Computed values

Calculations on Ni2AsBr in P-4m2 with AM05+U yield a calculated band gap Eg of 0.17 eV.
With PBE0@PBE, we obtain for hexagonal W3MoSe8 in P-6m2 a calculated band gap Eg of 2.06 eV.
With optB88-vdW, we obtain for cubic Rb2S (at 6 GPa) a calculated band gap Eg of 2.33 eV.
Calculations on rhombohedral MgZn3SnO6 in R3m (+1% uniaxial strain along [1-100], other dimensions held) with PBEsol yield a calculated band gap Eg of 0.25 eV.
Calculations on Al2O3 in R3m with HSE06 yield a calculated band gap Eg of 6.04 eV. As measured, Al2O3 (phase not stated) has a band gap of 8.8 eV.
With RPBE, we obtain for Sn3Ge in P3m1 (on the lattice of Sn3Si) a calculated band gap Eg of 0.00 eV.
Calculations on cubic BaPtAs with rVV10 yield a calculated band gap Eg of 0.00 eV.
Calculations on beta-Si3N4 (+1.5% biaxial strain in the (11-20) plane) with PBE0@PBE yield a calculated band gap Eg of 6.18 eV. In the lab, unstrained Si3N4 (amorphous) shows a band gap of 5.0 eV (stoichiometric).